DFT results

HSE gives a (010)-oriented surface of monoclinic ordered Mg0.5Cd0.5S (Cm, No. 8) (8.1 Å film) a specific surface energy of 0.50 J/m2.
r²SCAN predicts that a (10-10)-oriented surface of hexagonal In3PdCa3Ge2 (P-62m, No. 189) (12.6 Å film) has a specific surface energy of 0.93 J/m2.
r²SCAN+D3(BJ)-ATM predicts that a (11-20)-oriented surface of trigonal Nb2TiZrN4 (P3m1, No. 156) (4.5 Å film) has a specific surface energy of 2.86 J/m2.
SOGGA predicts that a (100)-oriented surface of triclinic Ca3Sr2Ba2 (P-1, No. 2) (7.7 Å film) (remark: doubtful: it includes the strain energy of another functional's geometry) has a specific surface energy of 0.51 J/m2.